Computed values

Formula  Space group  System  Functional  Computed direct band gap [eV]
TlTaF6  No. 166  (11-20) facet, t_film = 7.8 Å  DFT (PBEsol)  5.486